Calculated properties

Ag2Sb2MnSe6 (space group C2/m, No. 12) (on the lattice of Ag2Sb2MnS6) was studied in HSE06, where its magnetization M equals 0.42 μB/atom. Within MGGAC, Fe2CrCSn (space group P4/mmm, No. 123) (-1% biaxial strain in the (001) plane) is found to have a magnetization M of 1.18 μB/atom. Within SCAN+rVV10, CuCo (space group P-3m1, No. 164) (at 10 GPa) is found to have a magnetization M of 0.87 μB/atom. perovskite-type Mn4C (space group Pm-3m, No. 221) (+3.6% uniaxial strain along [001]) was studied in PBEsol (remark: doubtful), where its magnetization M equals 0.00 μB/atom. Al5Ir4Mn (space group P4/mmm, No. 123) was studied in OFR2, where its magnetization M equals 0.13 μB/atom. Within PBEsol, MnEu2H6 (space group P-3m1, No. 164) is found to have a magnetization M of 1.57 μB/atom. MgEu4Sr (space group P4/mmm, No. 123) was studied in PBEsol, where its magnetization M equals 5.02 μB/atom. Pt7Cr (space group I4/mmm, No. 139) was studied in revTPSS (remark: doubtful), where its magnetization M equals 0.33 μB/atom.